DFT results

Within DFT (PBEsol), Hf2NbTl (Cmcm) is found to have a bulk modulus K of 125 GPa.

Ac1 Cs1 S2 (#194) was studied in DFT (PBEsol), where its bulk modulus K equals 37 GPa.

Within PET-OMAD-S (machine-learned potential), Na1 Sc1 Se2 (#194) (keeping the NaScS2 lattice) is found to have a bulk modulus K of 77 GPa.

Within MACE-MPA-0 (machine-learned potential), Ir2 Li1 Na1 O6 (#146) is found to have a bulk modulus K of 155 GPa.